Q: What does HSE06 hybrid DFT give for the (110) facet of Y2RhPd (Fm-3m) (4.8 Å film) (remark: doubtful)?
A: The density of states N(E) averaged over approximately EF ± 0.2 eV is 0.472 states/eV per atom.

Q: What does HSE06 hybrid DFT give for Y4Zn2Ge2AsN7 (Cm) (close pair)?
A: The theoretical largest energy gap near the Fermi level is 1.324 eV and the theoretical gap between the highest occupied and lowest unoccupied levels is 1.324 eV.

Task: estimate the SOGGA11 result for the In_Ru defect in RuSn2 (I4/mcm) (1 in 8) (remark: doubtful: it includes the strain energy of another functional's geometry).
Answer: substitution energy 0.61 eV

Task: estimate the rVV10 result for a 2D sheet of SbBO3 (P-1) (2 layers).
Answer: cleaving energy 0.50 J m⁻²

Q: What does MACE-MPA-0 (machine-learned potential) give for HfV2WN2 (P4mm)?
A: The bulk modulus K is 273 GPa.

Q: What does DFT (PBEsol) give for the neutral Rh_Bi defect in MgRh2BiO6 (R3) (40-atom cell) (remark: doubtful: the average over energy may be far from the value at the Fermi level itself, and can even change the other way)?
A: The density of states N(E) averaged over approximately EF ± 0.4 eV is 0.349 states/eV per atom.

Task: estimate the N12 result for SrLa2Ir6Si6 (Fmmm).
Answer: density of states N(E) averaged over approximately EF ± 0.4 eV 0.372 states/eV per atom

Q: What does r2SCAN meta-GGA give for Ge substituting for Al in Heusler TiCo2Al (Fm-3m) (1 in 8)?
A: The cell length a is 5.800 Å, the average distance from the dopant site to its 8 nearest neighbors is 2.511 Å and the change in cell volume per atom is 0.066 %.

Q: What does DFT (PBEsol) give for the neutral O_i defect in CsRu2As2 (I4/mmm) (25-atom cell, from the pure elements)?
A: The formation enthalpy is -2.01 eV.

Q: What does MS-PBEl give for the (101) facet of YbPb (P4/mmm) (8.3 Å film) (remark: doubtful: it includes the strain energy of another functional's geometry)?
A: The surface energy γ is 0.59 J m⁻².

Task: estimate the MS-B86bl result for Au2Ag3 (C2/m) (remark: doubtful: it includes the strain energy of another functional's geometry).
Answer: ΔEf -0.06 eV atom⁻¹

Q: What does r2SCAN meta-GGA give for the Ni_Co defect (site 1 of 3) in RuCo5Al6 (C2/m) (1 in 15)?
A: The cell length a is 4.042 Å, the lattice parameter b is 12.13 Å, the lattice constant c is 5.705 Å, the average distance from the dopant site to its 8 nearest neighbors is 2.493 Å and the change in cell volume per atom is 0.187 %.